| Compound | Space group | Functional | Magnetic moment [μB/atom] |
|---|---|---|---|
| triclinic Hg₃TeBr₆ | #1 | r²SCAN+rVV10 | 0.0 |